MACE-MPA-0+D3(BJ) (machine-learned potential) run on AlInSc2O6 (R3) finished: formation energy = -3.09 eV/atom